## ScTa2Pt9 in P4/mmm
DFT-r2SCAN results
per-atom electron population of the occupied Sc(3d) states: 1.8
centre of gravity of the occupied Sc 3d states with respect to the Fermi energy: -4.09 eV
per-atom electron population of the occupied Ta(5d) states: 3.8
centre of gravity of the occupied Ta 5d states with respect to the Fermi energy: -4.70 eV
per-atom electron population of the occupied Pt(5d) states: 8.9
centre of gravity of the occupied Pt 5d states with respect to the Fermi energy: -4.56 eV

## La2Mn2Ge2N in C2/m
DFT-r2SCAN results
maximum local spin magnetic moment μ$_{spin}$ within a sphere: 3.10 Bohr magnetons

## Sc6AsS5 in C2/m
DFT-r2SCAN results
plasma frequency: 5.21 eV
Fermi velocity v$_{F}$ (rms): 6.24 ×10⁵ m/s
ρ·λ: 11.9 ×10⁻¹⁶ Ω m²
minimum plasma energy ħω_p: 5.00 eV
ω$_{p}$,max: 5.35 eV
ρλ along the most favorable axis: 11.4 ×10⁻¹⁶ Ω m²

## La3Nb2P2N4 in I4/mmm
DFT-r2SCAN results
real permittivity ε′ at 633 nm: 15
Im(ε) at 633 nm: 9.3